formula, symmetry, case, theory, remark, result
Al2Pd3Y, P6_3/mmc, "point defect Co_Pd (4-fold site), on 1 of 24 sublattice sites", DFT-PBEsol, -, density of states N(E) averaged over approximately EF ± 0.4 eV 0.426 states/eV per atom
orthorhombic CoMnGe, -, -, GAM, "doubtful: the average over energy may be far from the value at the Fermi level itself, and can even change the other way", density of states N(E) averaged over approximately EF ± 0.4 eV 0.491 states/eV per atom
Zr2Si, I4/mcm, -, DFT (r2SCAN), -, density of states N(E) averaged over approximately EF ± 0.4 eV 0.527 states/eV per atom
Al2Ti, P6_3/mmc, "vanadium at the titanium position, on 1 of 12 sublattice sites", MVS, -, density of states N(E) averaged over approximately EF ± 0.4 eV 0.431 states/eV per atom
Au6In3Sb2, P21/c, -, DFT (LDA), -, density of states N(E) averaged over approximately EF ± 0.4 eV 0.329 states/eV per atom
NiCo3Se4S4, C2/m, -, DFT (LDA), -, density of states N(E) averaged over approximately EF ± 0.4 eV 0.678 states/eV per atom
ZrMg3, P6_3/mmc, "neutral point defect V_Zr, 24-site supercell", DFT (r2SCAN), -, density of states N(E) averaged over approximately EF ± 0.4 eV 0.674 states/eV per atom
CSi3, Cmme, -, MGGAC, -, density of states N(E) averaged over approximately EF ± 0.4 eV 0.104 states/eV per atom
Pt2MgSi2, C2/m, -, WC, -, density of states N(E) averaged over approximately EF ± 0.4 eV 0.281 states/eV per atom
Hf3Zr4N7, R3, "P substituting for N (site 2 of 3), 1 in 14", r²SCAN-L, -, density of states N(E) averaged over approximately EF ± 0.4 eV 0.347 states/eV per atom
Ti3TaSr4O12, Im-3m, "neutral point defect B_i, 40-site supercell", hybrid DFT (HSE06), -, density of states N(E) averaged over approximately EF ± 0.4 eV 0.194 states/eV per atom
Cr3Hf4C2N5, R3m, -, r²SCAN+rVV10, -, density of states N(E) averaged over approximately EF ± 0.4 eV 0.310 states/eV per atom; spin polarization P close to the Fermi level 27.47 %; highest spin moment of any atom 2.573 Bohr magnetons
Cr23C6, Fm-3m, "vanadium at the chromium position (12-fold site), on 1 of 23 sublattice sites", DFT (LDA), -, density of states N(E) averaged over approximately EF ± 0.4 eV 0.872 states/eV per atom
V3SiC, Cmcm, "N substituting for C, 1 in 6", r²SCAN+D3(BJ)-ATM, -, density of states N(E) averaged over approximately EF ± 0.4 eV 0.590 states/eV per atom
fluorite-type PtSn2, Fm-3m, -, DFT (LDA), -, density of states N(E) averaged over approximately EF ± 0.4 eV 0.382 states/eV per atom
Ni3La4Sb8, P-4m2, -, hybrid DFT (HSE06), -, density of states N(E) averaged over approximately EF ± 0.4 eV 0.396 states/eV per atom
TcCs2Br4I2, I4/mmm, "neutral point defect V_Cs, 36-site supercell", DFT (r2SCAN), "doubtful: a missing or small moment may come from starting with too little spin, or none", density of states N(E) averaged over approximately EF ± 0.4 eV 0.843 states/eV per atom
Nb2C, P-3m1, "Bi substituting for Nb, 1 in 18", r²SCAN+rVV10, -, density of states N(E) averaged over approximately EF ± 0.4 eV 0.364 states/eV per atom
Ga11Ta8Hf12Ge, Amm2, -, r²SCAN+D3(BJ)-ATM+SOC, -, density of states N(E) averaged over approximately EF ± 0.4 eV 0.459 states/eV per atom
NiLaN, P4_2/mmc, "point defect P_N, on 1 of 8 sublattice sites", r²SCAN+rVV10, -, density of states N(E) averaged over approximately EF ± 0.4 eV 0.479 states/eV per atom
Sn2Al3RhLa3, P31m, -, DFT (r2SCAN), -, density of states N(E) averaged over approximately EF ± 0.4 eV 0.433 states/eV per atom
HfSi2, C2/c, "Ag substituting for Hf, 1 in 10", hybrid DFT (HSE06), -, density of states N(E) averaged over approximately EF ± 0.4 eV 0.181 states/eV per atom
Ni3CoFe2, Cmmm, "neutral point defect Co_Ni (next to 2 Co, 6 Fe and 4 Ni), 36-site supercell", DFT (r2SCAN), -, density of states N(E) averaged over approximately EF ± 0.4 eV 0.559 states/eV per atom; spin polarization P close to the Fermi level -54.12 %; net spin magnetization integrated over the cell 59.21 Bohr magnetons; highest spin moment of any atom 3.058 Bohr magnetons
RhFe4Nb, F-43m, "point defect Mn_Nb, on 1 of 4 sublattice sites", hybrid DFT (HSE06), -, density of states N(E) averaged over approximately EF ± 0.4 eV 0.514 states/eV per atom; spin polarization P close to the Fermi level -28.04 %; net spin magnetization integrated over the cell 51.94 Bohr magnetons; highest spin moment of any atom 4.239 Bohr magnetons
fcc Cu, -, -, r²SCAN+rVV10, -, density of states N(E) averaged over approximately EF ± 0.4 eV 0.282 states/eV per atom
Zr2Pd2Ag2InAl, P-4m2, "neutral In vacancy, 32-atom cell", hybrid DFT (HSE06), -, density of states N(E) averaged over approximately EF ± 0.4 eV 0.387 states/eV per atom
Cu2LaSb2S2O4, Fmmm, "point defect Zn_Cu, on 1 of 6 sublattice sites", vdW-DF-cx, -, density of states N(E) averaged over approximately EF ± 0.4 eV 0.297 states/eV per atom
CuRhIrSi, F-43m, "neutral point defect Rh_Si, 32-site supercell", DFT (r2SCAN), -, density of states N(E) averaged over approximately EF ± 0.4 eV 0.555 states/eV per atom
PtBa6Sb2, P31m, "point defect In_Sb, on 1 of 6 sublattice sites", DFT (r2SCAN), -, density of states N(E) averaged over approximately EF ± 0.4 eV 0.821 states/eV per atom
Ru4Al3B2, P4/mmm, "neutral C interstitial, 36-atom cell", DFT (LDA), -, density of states N(E) averaged over approximately EF ± 0.4 eV 0.303 states/eV per atom
ZnRhCa, Pnma, -, r²SCAN+SOC, -, density of states N(E) averaged over approximately EF ± 0.4 eV 0.411 states/eV per atom
Ir5Ca2B4, Fmmm, "neutral point defect V_Ir (site 1 of 3), 44-site supercell", rev-vdW-DF2, -, density of states N(E) averaged over approximately EF ± 0.4 eV 0.223 states/eV per atom